r²SCAN+rVV10//rev-vdW-DF2 run on the reaction MoO2Br2* → MoO2Br* + Br* on Mo(110) precovered with 5.3 Br per nm², 1.12 nm² cell (remark: the same calculation in rev-vdW-DF2 missed its lab check on clean surfaces' barriers; the layer rearranges into a higher form than its reference, and a lower one may exist; the barrier may be too high, as the path starts above the reactants' lowest state) finished: activation barrier from the adsorbed reactant = 0.50 eV
rev-vdW-DF2 run on reaction Ru(cymene)(chd)* → Ru(cymene)* + chd* on Ru(0001) precovered with 0.6 cymene per nm², 1.59 nm² cell, chd: 1,3-cyclohexadiene, cymene: p-cymene (remark: this method missed its lab check on clean surfaces' barriers; DFT didn't follow the whole path; the saddle is mainly another motion than the bond's breaking) finished: activation barrier from the adsorbed reactant = 3.75 eV, energy of the transition state relative to the gas-phase reactant = 2.26 eV
RPBE//rev-vdW-DF2 run on breakdown of CC(O)CHC(C)O* into CHC(C)O* and CCO* on an Rh(211) surface carrying a preadsorbed O layer of 5.6 atoms per nm², 1.07 nm² cell (remark: the layer rearranges into a higher form than its reference, and a lower one may exist; the search may have missed a lower arrangement of the layer) finished: activation barrier from the adsorbed reactant = 0.79 eV, reverse activation barrier from the separately adsorbed products = 1.18 eV, energy of the transition state less that on the clean surface, both relative to the gas = 1.19 eV
RPBE//rev-vdW-DF2 run on splitting of adsorbed CH3CH2CH into adsorbed CH3CH2C and one hydrogen adatom on the silicon-terminated (10-11) plane of hexagonal MoSi2 finished: activation barrier from the adsorbed reactant = 0.97 eV
RPBE//rev-vdW-DF2 run on the reaction AlF2* → AlF* + F* on Ir(111) finished: activation barrier from the adsorbed reactant = 1.26 eV
rev-vdW-DF2 run on elementary step MoO(NH)* → Mo(NH)* + O* on β-Mo2N(001) (Mo/N termination) (remark: this method missed its lab check; the saddle has no imaginary mode on a rigid slab) finished: activation barrier from the adsorbed reactant = 2.12 eV